{"compound": "a free-standing (011) film of 12 cation layers cut from antipolar orthorhombic (Pbca) Hf0.5Zr0.5O2", "system": "indexed on a 10.0 × 5.2 × 5.1 Å cell, Hf and Zr in alternate planes, bare", "method": "r2SCAN+rVV10", "remark": "the same calculation in HSE06 missed its lab check; the k-mesh can miss a band edge", "IE from the bulk valence band edge (higher-E_vac face) [eV]": 6.91, "bulk-referenced ionization potential on the side with the lower vacuum level [eV]": 6.79}
{"compound": "(0001) slab in vacuum with 7 cation layers cleaved from bulk wurtzite GaN (space group P6_3mc)", "system": "2×2 cell, 3 pairs of OH⁻ (+ face) and H⁺ (− face), 1 Ga → Al per 35 Å² cell, dopants in the outermost cation plane at the − face", "method": "r2SCAN+rVV10", "remark": "not checked against measurements; sensitive to the arrangement of H; the k-mesh can miss a band edge", "ionization energy at the positive polar face [eV]": 5.13, "ionization energy of the negative polar surface [eV]": 4.06, "EA (positive polar face) [eV]": 2.91, "electron affinity of the negative polar surface [eV]": 1.84, "calculated energy band gap (counting any surface states) [eV]": 2.22}
{"compound": "unsupported 6-cation-layer HfO2 (-111) slab cleaved from the monoclinic P21/c phase", "system": "bare 2×1 supercell of 87 Å² with 2 La substituting for Hf and 1 O vacancy, dopants in cation layer 2 from the surface", "method": "one-shot HSE06 on r2SCAN+rVV10 orbitals and geometries", "remark": "not checked against measurements; the k-mesh can miss a band edge", "ionisation potential of the dopant-side surface [eV]": 7.42, "E_vac − E_VBM at the far surface [eV]": 7.59, "dopant-side electron affinity [eV]": 2.59, "electron affinity (EA) at the face farther from the dopants [eV]": 2.76, "calculated energy band gap (counting any surface states) [eV]": 4.83}
{"compound": "freestanding (110)-oriented tetragonal ZrO2 (P42/nmc) thin film with a thickness of 6 cation layers", "system": "hkl for a 3.6 × 3.6 × 5.2 Å cell, surface substitution of 1 × (2 N for 3 O) per 26 Å² cell per side", "method": "one-shot HSE06 on r2SCAN+rVV10 orbitals and geometries", "remark": "this method missed its lab check; it may have no barrier to the lower form; only metastable; the k-mesh can miss a band edge", "E_vac − E_VBM(bulk) averaged over both surfaces [eV]": 9.00}
{"compound": "free-standing fluorite (Fm-3m) CeO2(111) slab with 5 cation layers", "system": "uncapped, biaxial strain: -2%", "method": "r2SCAN+rVV10", "remark": "the same calculation in HSE06 missed its lab check; the k-mesh can miss a band edge", "E_vac − E_VBM(bulk) averaged over both surfaces [eV]": 6.86}
{"compound": "(10-10) slab in vacuum with 6 cation layers cleaved from bulk wurtzite AlN (space group P6_3mc)", "system": "3x2 cell, bare film, In-doped at 1 Al sites, cell area 92 Å², dopants in the central layers", "method": "r2SCAN+rVV10", "remark": "not checked against measurements; the k-mesh can miss a band edge", "ionisation potential referenced to the higher of the two faces' vacuum levels [eV]": 5.85, "ionization energy (IE) on the side with the lower vacuum energy [eV]": 5.81, "EEA on the high-vacuum-level side of the film [eV]": 2.67, "electron affinity χ at the face with the lower vacuum level [eV]": 2.63, "calculated energy band gap (counting any surface states) [eV]": 3.18}
{"compound": "substrate-free (100) film of beta-Ga2O3 (C2/m) made up of 6 cationic layers", "system": "1 Sc on Ga sites per 35 Å² surface cell, in the first cation layer, 2×1 supercell, bare, hkl referred to 12.2 × 3.0 × 5.8 Å", "method": "one-shot HSE06 on r2SCAN+rVV10 orbitals and geometries", "remark": "not checked against measurements; the k-mesh can miss a band edge", "ionisation potential of the dopant-side surface [eV]": 7.85, "E_vac − E_VBM at the far surface [eV]": 8.16, "dopant-side electron affinity [eV]": 3.74, "electron affinity (EA) at the face farther from the dopants [eV]": 4.05, "calculated energy band gap (counting any surface states) [eV]": 4.11}
{"compound": "a free-standing (101) film of 6 cation layers cut from anatase (I41/amd) TiO2", "system": "2×1 cell, bare, doped with 2 Sc for Ti and 1 O vacancy per 39 Å² cell, dopants in the second cation layer", "method": "one-shot HSE06 on r2SCAN+rVV10 orbitals and geometries", "remark": "not checked against measurements; the k-mesh can miss a band edge", "ionisation potential of the dopant-side surface [eV]": 7.84, "E_vac − E_VBM at the far surface [eV]": 8.38}
{"compound": "a free-standing (111) film of 6 cation layers cut from monoclinic (P21/c) Hf0.5Zr0.5O2", "system": "Hf and Zr in alternate planes, bare, doped with 2 La for Hf and 1 O vacancy per 49 Å² cell, dopants in the middle layers", "method": "one-shot HSE06 on r2SCAN+rVV10 orbitals and geometries", "remark": "not checked against measurements; the k-mesh can miss a band edge", "ionisation potential referenced to the higher of the two faces' vacuum levels [eV]": 7.90, "ionization energy (IE) on the side with the lower vacuum energy [eV]": 7.37, "EEA on the high-vacuum-level side of the film [eV]": 2.98, "electron affinity χ at the face with the lower vacuum level [eV]": 2.44, "calculated energy band gap (counting any surface states) [eV]": 4.93}
{"compound": "a free-standing (001) film of 6 cation layers cut from monoclinic (P21/c) HfO2", "system": "2×1 cell, bare, doped with 2 Sm for Hf and 1 O vacancy per 53 Å² cell, dopants in the middle layers", "method": "one-shot HSE06 on r2SCAN+rVV10 orbitals and geometries", "remark": "not checked against measurements; the doped film is only metastable; the k-mesh can miss a band edge; 4f levels left out", "ionisation potential referenced to the higher of the two faces' vacuum levels [eV]": 8.19, "ionization energy (IE) on the side with the lower vacuum energy [eV]": 7.63, "EEA on the high-vacuum-level side of the film [eV]": 3.35, "electron affinity χ at the face with the lower vacuum level [eV]": 2.79, "calculated energy band gap (counting any surface states) [eV]": 4.84}
{"compound": "a free-standing (001) film of 6 cation layers cut from polar orthorhombic (Pca21) ZrO2", "system": "polar axis c, 1×2 cell, with 2 × (OH⁻ added on the positive face and H⁺ added on the negative face), doped with 2 Lu for Zr and 1 O vacancy per 53 Å² cell, dopants in the outermost cation layer at the polarization's positive face", "method": "r2SCAN+rVV10", "remark": "not checked against measurements; sensitive to the arrangement of H; the k-mesh can miss a band edge; 4f levels left out", "ionization energy at the positive polar face [eV]": 6.95, "ionization energy of the negative polar surface [eV]": 5.45, "EA (positive polar face) [eV]": 3.19, "electron affinity of the negative polar surface [eV]": 1.69, "calculated energy band gap (counting any surface states) [eV]": 3.76}
{"compound": "6-cation-layer (100) free-standing slab of AlN in the body-centred tetragonal (P42/mnm) phase", "system": "5.3 × 5.3 × 3.1 Å cell setting, 2×1 lateral supercell, uptake of 2 H2O per 33 Å² of each surface", "method": "r2SCAN+rVV10", "remark": "the same calculation in HSE06 missed its lab check; sensitive to the arrangement of H; the k-mesh can miss a band edge", "E_vac − E_VBM(bulk) averaged over both surfaces [eV]": 6.60}
{"compound": "freestanding (101)-oriented tetragonal Hf0.5Zr0.5O2 (P42/nmc) thin film with a thickness of 6 cation layers", "system": "orientation referred to a 3.6 × 3.6 × 5.2 Å cell, alternate Hf and Zr planes, clean slab, 1 Be replacing Hf and 1 O vacancy per 45 Å² lateral cell, dopants in the second cation plane", "method": "one-shot HSE06 on r2SCAN+rVV10 orbitals and geometries", "remark": "not checked against measurements; the doped film is only metastable; the k-mesh can miss a band edge", "ionisation potential of the dopant-side surface [eV]": 7.00, "E_vac − E_VBM at the far surface [eV]": 7.89, "dopant-side electron affinity [eV]": 1.50, "electron affinity (EA) at the face farther from the dopants [eV]": 2.40, "calculated energy band gap (counting any surface states) [eV]": 5.50}
{"compound": "unsupported 6-cation-layer ZrO2 (-111) slab cleaved from the monoclinic P21/c phase", "system": "bare, with 1 Al-for-Zr and 1 F-for-O substitutions per 44 Å² cell in the outermost cation layer", "method": "r2SCAN+rVV10", "remark": "not checked against measurements; the k-mesh can miss a band edge", "ionisation potential of the dopant-side surface [eV]": 6.86, "E_vac − E_VBM at the far surface [eV]": 6.84, "dopant-side electron affinity [eV]": 2.93, "electron affinity (EA) at the face farther from the dopants [eV]": 2.92, "calculated energy band gap (counting any surface states) [eV]": 3.92}
{"compound": "unsupported 6-cation-layer (100) slab cleaved from ferroelectric o-ZrO2 (Pca21)", "system": "polar c axis, 1×2 surface cell (51 Å²), unpassivated, 2 Dy_Zr + 1 V_O per cell, Dy in the subsurface (second) cation layer", "method": "r2SCAN+rVV10", "remark": "not checked against measurements; the doped film is only metastable; the k-mesh can miss a band edge; 4f levels left out", "ionisation potential of the dopant-side surface [eV]": 7.20, "E_vac − E_VBM at the far surface [eV]": 7.58, "dopant-side electron affinity [eV]": 3.41, "electron affinity (EA) at the face farther from the dopants [eV]": 3.80, "calculated energy band gap (counting any surface states) [eV]": 3.78}
{"compound": "a free-standing (0001) film of 7 cation layers cut from α (corundum, R-3c) Al2O3", "system": "indexed on a 4.8 × 4.8 × 13.0 Å cell, 2×2 cell, bare, doped with 1 In for Al per 78 Å² cell, dopants in the second cation layer", "method": "r2SCAN+rVV10", "remark": "not checked against measurements; the k-mesh can miss a band edge", "ionisation potential of the dopant-side surface [eV]": 6.43, "E_vac − E_VBM at the far surface [eV]": 6.55, "dopant-side electron affinity [eV]": 1.37, "electron affinity (EA) at the face farther from the dopants [eV]": 1.49, "calculated energy band gap (counting any surface states) [eV]": 5.06}
{"compound": "(0001) slab in vacuum with 6 cation layers cleaved from bulk wurtzite ZnO (space group P6_3mc)", "system": "2×2 in-plane cell, positive termination decorated with Cl⁻ and negative termination with H⁺, 4 of each per 36 Å²", "method": "r2SCAN+rVV10", "remark": "not checked against measurements; some molecules are loosely bound and turn easily; sensitive to the arrangement of H; the k-mesh can miss a band edge", "ionization energy at the positive polar face [eV]": 7.24, "ionization energy of the negative polar surface [eV]": 4.09, "EA (positive polar face) [eV]": 5.65, "electron affinity of the negative polar surface [eV]": 2.51, "calculated energy band gap (counting any surface states) [eV]": 1.59}
{"compound": "free-standing α-PbO2-type (Pbcn) TiO2(001) slab with 2 cation layers", "system": "indices in the a, b, c = 4.5, 5.5, 4.9 Å setting, adsorbate-free", "method": "one-shot HSE06 on r2SCAN+rVV10 orbitals and geometries", "remark": "not checked against measurements; the film left that phase as it relaxed, and what it became depends on the search; the k-mesh can miss a band edge", "two-surface average ionization energy (IE) [eV]": 9.68}
{"compound": "a free-standing (0001) film of 7 cation layers cut from wurtzite (P63mc) ZnO", "system": "2×2 cell, with 2 × (OH⁻ added on the positive face and H⁺ added on the negative face), doped with 1 Ca for Zn per 36 Å² cell, dopants in the middle layers", "method": "r2SCAN+rVV10", "remark": "not checked against measurements; sensitive to the arrangement of H; the k-mesh can miss a band edge", "ionization energy at the positive polar face [eV]": 4.27, "ionization energy of the negative polar surface [eV]": 4.88, "EA (positive polar face) [eV]": 2.87, "electron affinity of the negative polar surface [eV]": 3.48, "calculated energy band gap (counting any surface states) [eV]": 1.40}
{"compound": "unsupported 6-cation-layer (111) slab cleaved from ferroelectric o-Hf0.5Zr0.5O2 (Pca21)", "system": "polar axis c, Hf and Zr in alternate planes, with 1 × (OH⁻ added on the positive face and H⁺ added on the negative face), doped with 2 Gd for Hf and 1 O vacancy per 45 Å² cell, dopants in the outermost cation layer at the polarization's negative face", "method": "one-shot HSE06 on r2SCAN+rVV10 orbitals and geometries", "remark": "not checked against measurements; includes a lasting rearrangement of the host; sensitive to the arrangement of H; the k-mesh can miss a band edge; 4f levels left out", "ionization energy at the positive polar face [eV]": 7.34, "ionization energy of the negative polar surface [eV]": 5.94, "EA (positive polar face) [eV]": 2.44, "electron affinity of the negative polar surface [eV]": 1.03, "calculated energy band gap (counting any surface states) [eV]": 4.90}
{"compound": "freestanding (112)-oriented tetragonal HfO2 (P42/nmc) thin film with a thickness of 8 cation layers", "system": "hkl in the 3.6 × 3.6 × 5.2 Å cell setting, NH-for-O substitution at 1 per 36 Å² on each face", "method": "HSE06 on r2SCAN+rVV10 geometries", "remark": "this method missed its lab check; it may have no barrier to the lower form; sensitive to the arrangement of H; only metastable; the k-mesh can miss a band edge", "E_vac − E_VBM(bulk) averaged over both surfaces [eV]": 7.16}
{"compound": "freestanding (101)-oriented tetragonal Hf0.5Zr0.5O2 (P42/nmc) thin film with a thickness of 6 cation layers", "system": "orientation referred to a 3.6 × 3.6 × 5.2 Å cell, alternate Hf and Zr planes, clean slab, 1 Zn replacing Hf and 1 O vacancy per 45 Å² lateral cell, dopants in the second cation plane", "method": "r2SCAN+rVV10", "remark": "not checked against measurements; the doped film is only metastable; the k-mesh can miss a band edge", "ionisation potential of the dopant-side surface [eV]": 6.22, "E_vac − E_VBM at the far surface [eV]": 7.15, "dopant-side electron affinity [eV]": 1.84, "electron affinity (EA) at the face farther from the dopants [eV]": 2.77, "calculated energy band gap (counting any surface states) [eV]": 4.38}
{"compound": "a free-standing (001) film of 6 cation layers cut from antipolar orthorhombic (Pbca) HfO2", "system": "indexed on a 10.0 × 5.2 × 5.0 Å cell, bare, doped with 2 Gd for Hf and 1 O vacancy per 52 Å² cell, dopants in the outermost cation layer", "method": "r2SCAN+rVV10", "remark": "not checked against measurements; the k-mesh can miss a band edge; 4f levels left out", "ionisation potential of the dopant-side surface [eV]": 5.30, "E_vac − E_VBM at the far surface [eV]": 7.08, "dopant-side electron affinity [eV]": 1.75, "electron affinity (EA) at the face farther from the dopants [eV]": 3.53, "calculated energy band gap (counting any surface states) [eV]": 3.55}
{"compound": "a free-standing (111) film of 6 cation layers cut from polar orthorhombic (Pca21) Hf0.5Zr0.5O2", "system": "polar axis c, Hf and Zr in alternate planes, 1×2 cell, with 2 × (OH⁻ added on the positive face and H⁺ added on the negative face), doped with 2 Y for Hf and 1 O vacancy per 91 Å² cell, dopants in the outermost cation layer at the polarization's negative face", "method": "r2SCAN+rVV10", "remark": "not checked against measurements; includes a lasting rearrangement of the host; sensitive to the arrangement of H; the k-mesh can miss a band edge", "ionization energy at the positive polar face [eV]": 6.58, "ionization energy of the negative polar surface [eV]": 5.42, "EA (positive polar face) [eV]": 2.67, "electron affinity of the negative polar surface [eV]": 1.51, "calculated energy band gap (counting any surface states) [eV]": 3.92}